Simulation summary

Task: estimate the PBEsol result for Al migration by the interstitial mechanism in α-quartz GeO2 (P3121) (path: the lowest for long-range travel along one line, charge +3) (remark: a rival form or path lies close; not checked against measurements).
Answer: lowest principal value of the elastic dipole difference, saddle point minus orientation-averaged ground state (positive = expansive) -3.4 eV, intermediate principal component of the activation elastic dipole, saddle point minus orientation-averaged ground state (positive if it expands the crystal) -0.1 eV and highest principal value of the activation elastic dipole tensor (saddle point minus orientation-averaged ground state, positive for expansion) 1.4 eV

Task: estimate the r²SCAN + transition-state theory with a kT/h prefactor result for near-interface trivalent silicon (two Si back bonds, one O back bond), HfSiO4 on Si(001) (0.6 Å into the Si from interface 2, the lower (001) face of Si against HfSiO4, total charge -1, reaction: Si-H + H in a bond of the channel → bare Si + H2) (remark: one path at one site in one model; the bonds that change differ from those named; the same calculation in HSE06 missed its lab check).
Answer: log10 of the ZPE-corrected forward rate constant in s⁻¹ at 125 °C -1.1, log10 of the ZPE-corrected forward rate constant in s⁻¹ at 400 °C 4.8, log10 of the backward rate constant in s⁻¹, including ZPE correction, at 125 °C 8.2 and log10 of the backward rate constant in s⁻¹, including ZPE correction, at 400 °C 10.3